First-principles data

* FeNiRh2 (P4/mmm): r2SCAN+SOC orbital magnetic moment of iron with spins along c 0.054 Bohr magnetons, orbital magnetic moment of nickel with spins along c 0.049 Bohr magnetons, orbital magnetic moment of rhodium with spins along c 0.045 Bohr magnetons, orbital moment per Fe atom (M ∥ a) 0.058 Bohr magnetons, orbital moment per Ni atom (M ∥ a) 0.046 Bohr magnetons, orbital moment per Rh atom (M ∥ a) 0.053 Bohr magnetons
* monoclinic BaTi$_{2}$F$_{10}$ (C2/c, No. 15), tantalum replacing titanium, in the growth environment that most promotes this defect: r2SCAN with HSE06 band edges (remark: further charges may be stable; Its formation energy is below zero at every Fermi level, so either the crystal takes up this defect in bulk, or a competing phase that would limit it isn't listed) defect formation energy ΔH$_{D}$,q (q = 0, E$_{F}$ = E$_{V}$) -0.53 eV
* orthorhombic ZnAs (Pbca, No. 61), tellurium replacing arsenic: hybrid DFT (HSE06) (remark: further charges may be stable) charge-state transition level (-1/+1) referenced to the VBM 0.84 eV, charge-state transition level (-1/+1) under the CBM 0.06 eV
* tetragonal Zr$_{2}$AuZn$_{2}$ (P4/mbm, No. 127), 197Au Mössbauer spectrum: DFT (r2SCAN) nuclear quadrupole splitting of Au 1.70 mm/s, gold electric field gradient (V$_{zz}$) 16.0 ×10²¹ V/m², EFG asymmetry (Au) 0.00
* eta-Zr$_{4}$Pd$_{2}$O: DFT (r2SCAN) net spin moment 0.00 Bohr magnetons per atom
* monoclinic AgAuSb$_{4}$ (P2/m, No. 10): r2SCAN+rVV10 gold electric field gradient (V$_{zz}$) -3.60 ×10²¹ V/m², EFG asymmetry (Au) 0.11, magnitude of e²qQ/h at the Au site 47.6 MHz, highest pure quadrupole resonance frequency of gold 23.9 MHz
* Rb$_{2}$O (111) with a SnWO$_{4}$ (010) overlayer: r2SCAN+rVV10 with HSE06 band edges hole barrier from the film into the substrate -0.25 eV, electron barrier from the substrate into the film -1.26 eV
* rhombohedral CdMnBr$_{4}$ (R-3m, No. 166): r2SCAN+SOC orbital magnetic moment of manganese with spins along c 0.012 Bohr magnetons, orbital moment per Mn atom (M ∥ a) 0.012 Bohr magnetons
* orthorhombic PdPt$_{2}$B (Cmcm, No. 63): DFT (r2SCAN) platinum electric field gradient (V$_{zz}$) 8.37 ×10²¹ V/m², EFG asymmetry (Pt) 0.54
* geikielite (MgTiO3) (R-3), Li on Mg's site, in the growth that favours it most: r2SCAN with HSE06 band edges defect formation energy with E$_{F}$ halfway between the VBM and CBM 0.31 eV
* Sr3Au2Al7 (R-3m): DFT (r2SCAN) gold electric field gradient (V$_{zz}$) -17.7 ×10²¹ V/m², EFG asymmetry (Au) 0.00, magnitude of e²qQ/h at the Au site 235 MHz, highest pure quadrupole resonance frequency of gold 117 MHz
* tetragonal MnAu$_{3}$ (I4/mmm, No. 139): r2SCAN+SOC anisotropy constant K 0.12 MJ/m³, magnetic anisotropy ΔE 0.051 meV per magnetic atom
* Cu2ZnSiSe2S2 (C2): DFT (r2SCAN) rms displacement u$_{rms}$ of S along [100] at T = 298 K 0.087 Å, r.m.s. amplitude of vibration of sulfur parallel to the b axis at 298 K 0.091 Å, 298 K rms displacement ⟨u_c²⟩^(1/2) of sulfur atoms 0.091 Å
* KLi3Np2S6 (C2/m): DFT (r2SCAN) potassium 3p occupation number per atom 6.0, occupied K 3p band centre relative to the VBM -13.01 eV, neptunium 6d occupation number per atom 2.4, neptunium 5f occupation number per atom 3.9, occupied Np 5f band centre relative to the VBM -0.95 eV, sulfur 3p occupation number per atom 4.7
* BaCoO2Cl (Cmcm): r2SCAN+SOC anisotropy constant K 0.049 MJ/m³, magnetic anisotropy ΔE 0.032 meV per magnetic atom
* monoclinic Ca$_{8}$AuGa$_{2}$ (C2/m, No. 12): DFT (r2SCAN) gold electric field gradient (V$_{zz}$) 10.7 ×10²¹ V/m², EFG asymmetry (Au) 0.47, magnitude of e²qQ/h at the Au site 142 MHz, highest pure quadrupole resonance frequency of gold 73.7 MHz